Computed values

diffusion of the pair of substitutional Ge and a vacancy on Si sites along the (114)[1-10] symmetric tilt grain boundary in C11b WSi2
functional: r2SCAN
remark: not checked against measurements; may be too low, as the bulk's cell is small
segregation energy from the same defect in bulk WSi2 (negative if bound): -2.50 eV